Simulation summary

When Y₅SnTe₅ (yttrium tin telluride) [C2/m] is calculated with r²SCAN+rVV10, the reflectance (λ = 450 nm) is 32 %, the reflectance (λ = 550 nm) is 30 %, the reflectance (λ = 633 nm) is 28 % and the reflectance (λ = 650 nm) is 28 %.

When intermetallic Ti₄NbCo₃ [Pmmm] is calculated with r²SCAN, the reflectance (λ = 450 nm) is 56 %, the reflectance (λ = 550 nm) is 57 %, the reflectance (λ = 633 nm) is 58 % and the reflectance (λ = 650 nm) is 58 %.

We ran r²SCAN on ordered V₂Ga₀.₅Al₀.₅ [P4/mmm] and found that its reflectance (λ = 450 nm) is 54 %, its reflectance (λ = 550 nm) is 53 %, its reflectance (λ = 633 nm) is 51 % and its reflectance (λ = 650 nm) is 51 %.

When Ba₃Pt₄Ge₄ (barium platinum germanide) [Immm] is calculated with r²SCAN, the reflectance (λ = 450 nm) is 34 %, the reflectance (λ = 550 nm) is 57 %, the reflectance (λ = 633 nm) is 55 % and the reflectance (λ = 650 nm) is 55 %.

We ran r²SCAN on intermetallic Sr₂MgAg₆ [P-3m1] and found that its reflectance (λ = 450 nm) is 74 %, its reflectance (λ = 550 nm) is 80 %, its reflectance (λ = 633 nm) is 80 % and its reflectance (λ = 650 nm) is 80 %.

When intermetallic Sc₂Mg₂Hf [I4/mmm] is calculated with r²SCAN, the reflectance (λ = 450 nm) is 49 %, the reflectance (λ = 550 nm) is 64 %, the reflectance (λ = 633 nm) is 62 % and the reflectance (λ = 650 nm) is 62 %.

When Sc₆O₅ (scandium oxide) [C2/m] is calculated with r²SCAN, the reflectance (λ = 450 nm) is 62 %, the reflectance (λ = 550 nm) is 70 %, the reflectance (λ = 633 nm) is 75 % and the reflectance (λ = 650 nm) is 77 %.

We ran r²SCAN on LaRhGeO [P4/nmm] and found that its reflectance (λ = 450 nm) is 39 %, its reflectance (λ = 550 nm) is 50 %, its reflectance (λ = 633 nm) is 46 % and its reflectance (λ = 650 nm) is 46 %.

We ran r²SCAN on intermetallic Ho₄PdGa₁₂ [Im-3m] and found that its reflectance (λ = 450 nm) is 65 %, its reflectance (λ = 550 nm) is 61 %, its reflectance (λ = 633 nm) is 62 % and its reflectance (λ = 650 nm) is 62 %.

When AsP [P3m1] is calculated with r²SCAN+rVV10, the reflectance (λ = 450 nm) is 36 %, the reflectance (λ = 550 nm) is 34 %, the reflectance (λ = 633 nm) is 35 % and the reflectance (λ = 650 nm) is 35 %.

We ran r²SCAN+rVV10 on SiAs₂Te₄ [R-3m] and found that its reflectance (λ = 450 nm) is 80 %, its reflectance (λ = 550 nm) is 77 %, its reflectance (λ = 633 nm) is 71 % and its reflectance (λ = 650 nm) is 69 %.

When intermetallic La₆NiZn₅ [Immm] is calculated with r²SCAN, the reflectance (λ = 450 nm) is 62 %, the reflectance (λ = 550 nm) is 61 %, the reflectance (λ = 633 nm) is 58 % and the reflectance (λ = 650 nm) is 57 %.

When intermetallic La₅AgAl₄ [P4/mmm] is calculated with r²SCAN, the reflectance (λ = 450 nm) is 65 %, the reflectance (λ = 550 nm) is 56 %, the reflectance (λ = 633 nm) is 62 % and the reflectance (λ = 650 nm) is 62 %.

We ran r²SCAN on Zr₈NS₂ [C2/m] and found that its reflectance (λ = 450 nm) is 52 %, its reflectance (λ = 550 nm) is 55 %, its reflectance (λ = 633 nm) is 55 % and its reflectance (λ = 650 nm) is 55 %.

We ran r²SCAN on intermetallic Y₂CuAgGa₂ [P3m1] and found that its reflectance (λ = 450 nm) is 36 %, its reflectance (λ = 550 nm) is 55 %, its reflectance (λ = 633 nm) is 60 % and its reflectance (λ = 650 nm) is 61 %.

When intermetallic TaMo₂Cr [F-43m] is calculated with r²SCAN, the reflectance (λ = 450 nm) is 60 %, the reflectance (λ = 550 nm) is 58 %, the reflectance (λ = 633 nm) is 59 % and the reflectance (λ = 650 nm) is 59 %.

When intermetallic Sr₃PtAu [Cmmm] is calculated with r²SCAN, the reflectance (λ = 450 nm) is 27 %, the reflectance (λ = 550 nm) is 56 %, the reflectance (λ = 633 nm) is 56 % and the reflectance (λ = 650 nm) is 55 %.

We ran r²SCAN on AgCo₅S₈ (silver cobalt sulfide) [F-43m] and found that its reflectance (λ = 450 nm) is 40 %, its reflectance (λ = 550 nm) is 42 %, its reflectance (λ = 633 nm) is 41 % and its reflectance (λ = 650 nm) is 41 %.

When YScCu2Ge2 [P-3m1] is calculated with r²SCAN, the reflectance (λ = 450 nm) is 39 %, the reflectance (λ = 550 nm) is 48 %, the reflectance (λ = 633 nm) is 55 % and the reflectance (λ = 650 nm) is 57 %.

We ran r²SCAN on CrPt5Sb [P4/mmm] and found that its reflectance (λ = 450 nm) is 64 %, its reflectance (λ = 550 nm) is 64 %, its reflectance (λ = 633 nm) is 62 % and its reflectance (λ = 650 nm) is 62 %.

When TiTaNbW [F-43m] is calculated with r²SCAN, the reflectance (λ = 450 nm) is 49 %, the reflectance (λ = 550 nm) is 48 %, the reflectance (λ = 633 nm) is 49 % and the reflectance (λ = 650 nm) is 50 %.

When Ca2Au15Sb2 [R-3m] is calculated with r²SCAN, the reflectance (λ = 450 nm) is 53 %, the reflectance (λ = 550 nm) is 59 %, the reflectance (λ = 633 nm) is 66 % and the reflectance (λ = 650 nm) is 67 %.

We ran r²SCAN on intermetallic Mg₄InSn [P4/mmm] and found that its reflectance (λ = 450 nm) is 69 %, its reflectance (λ = 550 nm) is 56 %, its reflectance (λ = 633 nm) is 44 % and its reflectance (λ = 650 nm) is 41 %.

When AgZnSb [C2/m] is calculated with r²SCAN, the reflectance (λ = 450 nm) is 56 %, the reflectance (λ = 550 nm) is 50 %, the reflectance (λ = 633 nm) is 50 % and the reflectance (λ = 650 nm) is 51 %.